First-principles data

- Nb2AsP (space group Imm2, #44): revPBE (remark: doubtful) density of states within about 0.2 eV of the Fermi energy 0.185 states/eV per atom
- Zn2SrSi2 (space group Imm2, #44), (010) slab, 4.4 Å film: DFT (PBEsol) workfunction 3.58 eV
- W4SSe7 (space group P3m1, #156), S_Se^0 center (site 6 of 7), 36-atom cell: PBE0@PBE theoretical max. energy gap near E_F 1.841 eV, theoretical E_LUMO − E_HOMO 1.841 eV
- ScYO3 (space group C2/m), neutral Sc vacancy, 30-atom cell: DFT (PBEsol) cell spin magnetic moment 1 μ_B, max. atomic spin moment m_s 0.420 μ_B
- Ti2ZrHfGe4Si4 (space group C2, #5): DFT (r2SCAN) formation energy from the elements -0.43 eV/atom
- InGa2SbAs2 (space group P3m1), (11-20) surface, 6.4 Å film: hybrid DFT (HSE06) ionization energy 5.22 eV
- Ni2AlAs (space group Pmn21), (100) surface, 7.0 Å film: DFT (PBEsol) density of states within about 0.2 eV of the Fermi energy 0.521 states/eV per atom
- HfTiO4 (space group P-421m), (001) surface, 6.2 Å film: DFT (PBE) (remark: doubtful: it includes the strain energy of another functional's geometry) specific surface energy 0.92 J m-2
- MnSnO3 (manganese metastannate) (space group R32, #155): SevenNet-l3i5 (machine-learned potential) (remark: not the ground state) Voigt–Reuss–Hill shear modulus 47.84 GPa, VRH-averaged elastic modulus E 129.1 GPa, C11 217.9 GPa, C12 127.9 GPa, C13 97.14 GPa, C33 209.3 GPa
- MoW2Si6 (space group C222, #21), V_Mo^0 center, 36-atom cell, from the pure elements: DFT (PBEsol) (remark: doubtful: it includes the strain energy of another functional's geometry) E_form 2.90 eV
- rocksalt tin monoarsenide, (110) slab, 6.1 Å film: DFT (PBEsol) specific surface energy 0.72 J m-2
- MgPb3Se2Te2 (space group R-3m, #166), Pb_Se^0 center, 32-atom cell: DFT (r2SCAN) theoretical max. energy gap near E_F 0.332 eV, theoretical E_LUMO − E_HOMO 0.000 eV
- Cu2Al3 (space group R-3m), Au substituting for Cu, 7.14% Au: DFT (PBE) length of lattice vector a 2.853 angstrom, lattice parameter c 31.04 angstrom, average nearest-neighbor distance at the 12-coordinate dopant site 2.785 angstrom, atomic volume change ΔΩ/Ω_0 1.432 %
- Si5C7 (space group P1, #1): DFT (r2SCAN) formation energy from the elements 0.74 eV/atom
- SiGe (space group Cmc21), neutral Ge-on-Si antisite, under +2.4% of biaxial strain in the (10-10) plane, 32-atom cell: HSE06@PBE theoretical max. energy gap near E_F 0.637 eV, theoretical E_LUMO − E_HOMO 0.637 eV [experiment: Si0.5Ge0.5 (alloy, amorphous): optical gap = 1.43 eV (film, hydrogenated a-Si,Ge:H, about 50 at.% Ge, magnetron sputtered, Tauc plot)]
- Si2N2O (disilicon dinitride oxide), (110)-oriented film, about 9 Å thick, with P for the outermost N: PW91 E_vac − E_CBM 3.84 eV